Simulation summary

PBE0-D3(BJ)/SMD//B3LYP-D4 run on aqueous cleavage of the Ga-N bond of [Ga(OH)3-NH2]⁻ (a cluster model of GaN in an alkali) by H2O2 (keeping its O-O bond), 1 M etchant, 3 more waters treated explicitly, bond from the metal to the incoming group forms first (remark: this method missed its lab check; the change with temperature is unreliable; the metal has fewer neighbors than in many solids, so may react far more easily than its film; the metal may hold too few waters; ωB97M-V's barriers on metals are below measured ones) finished: log10 k (Eyring, per bond, k in s⁻¹, 80 °C, 1 M etchant) = 8.7
r2SCAN+rVV10 run on SiMe2(NMe2)2 adsorbed on Ir(111), with a quarter layer of O in fcc hollows (2×2), coverage 0.98 × 10¹⁴ cm⁻², molecular state finished: adsorbate net charge from Bader analysis = 0.46 e, adsorbate-induced work function change = -1.80 eV